Calculated properties

Q: What does DFT (LDA) give for orthorhombic Ti2SiGeO8 (Immm, No. 71) (remark: doubtful: it includes the strain energy of another functional's geometry)?
A: The formation energy referenced to the Cmmm phases of TiGeO4 and TiSiO4 is 2.370 meV per atom.